First-principles data

aqueous cleavage of the Si-O bond of Si(OSi(OH)3)(OH)2-OSi(OH)3 (a cluster model of SiO2) by HF2⁻, 3 further explicit waters, etchant at 1 mol/L, associative path
functional: ωB97M-V/SMD//B3LYP-D4
remark: this method missed its lab check
Gibbs energy of the first intermediate relative to the separated reactants (adduct, 25 °C): 14.0 kJ/mol

PO(OH)2-OPO(OH)2 + HF + H3O⁺ in water, P-O bond cleavage (cluster model of phosphosilicate glass), 3 further explicit waters, etchant at 1 mol/L, its parts already together, associative path
functional: ωB97M-V/SMD//B3LYP-D4
remark: this method missed its lab check
Gibbs energy of the first intermediate relative to the separated reactants (adduct, 25 °C): 32.4 kJ/mol

the aqueous cleavage of the Ge-Ge bond of Ge(GeH3)(OH)2-GeH3 (a cluster model of germanium) by HF2⁻, 3 further explicit waters, etchant at 1 mol/L, associative path
functional: ωB97M-V/SMD//B3LYP-D4
remark: this method missed its lab check
Gibbs energy of the first intermediate relative to the separated reactants (adduct, 25 °C): 34.5 kJ/mol
Gibbs energy of the second transition state relative to the separated reactants (Ge-Ge breaks, 25 °C): 110.5 kJ/mol
Gibbs energy of the second intermediate relative to the separated reactants (with the bond broken and a new group on the center, 25 °C): 104.5 kJ/mol
Gibbs energy of the third transition state relative to the separated reactants (H transfer, 25 °C): 111.0 kJ/mol

the aqueous cleavage of the Si-O bond of Si(OH)2F-OH by H3PO4, 3 further explicit waters, etchant at 1 mol/L, associative path
functional: ωB97M-V/SMD//B3LYP-D4
remark: this method missed its lab check
Gibbs energy of the first intermediate relative to the separated reactants (adduct, 25 °C): 24.6 kJ/mol

reaction SiF3-SiH2PH2 + OH⁻ in water that cleaves the Si-Si bond (cluster model of P-doped silicon), 3 further explicit waters, etchant at 1 mol/L, associative path
functional: DLPNO-CCSD(T)/CBS//B3LYP-D4 plus ωB97M-V/SMD solvation
remark: this method missed its lab check
Gibbs energy of the first intermediate relative to the separated reactants (adduct, 25 °C): -62.1 kJ/mol
Gibbs energy of the second transition state relative to the separated reactants (Si-Si breaks, 25 °C): 8.0 kJ/mol
Gibbs energy of the second intermediate relative to the separated reactants (with the bond broken and a new group on the center, 25 °C): -11.9 kJ/mol
Gibbs energy of the product complex relative to the separated reactants (25 °C): -176.7 kJ/mol

Si–Si bond rupture in aqueous medium with F⁻ as the etching species (silicon represented by the cluster SiF3–SiH(SiH3)2), 3 further explicit waters, etchant at 1 mol/L, associative path
functional: r2SCAN-D4/SMD//B3LYP-D4
remark: this method missed its lab check
Gibbs energy of the first intermediate relative to the separated reactants (adduct, 25 °C): -28.7 kJ/mol
Gibbs energy of the second transition state relative to the separated reactants (Si-O forms, 25 °C): -8.9 kJ/mol
Gibbs energy of the second intermediate relative to the separated reactants (adduct, 25 °C): -15.9 kJ/mol
Gibbs energy of the third transition state relative to the separated reactants (Si-Si breaks, 25 °C): 20.1 kJ/mol
Gibbs energy of the third intermediate relative to the separated reactants (with the bond broken and a new group on the center, 25 °C): -3.4 kJ/mol
Gibbs energy of the product complex relative to the separated reactants (25 °C): -122.1 kJ/mol

Si-Ge bond breaking by HF(aq) in SiGe modeled as a SiH(GeH3)F-GeH3 cluster, 3 further explicit waters, etchant at 1 mol/L, associative path
functional: LC-ωPBE-D3(BJ)/SMD//B3LYP-D4
remark: this method missed its lab check
Gibbs energy of the first intermediate relative to the separated reactants (adduct, 25 °C): 30.3 kJ/mol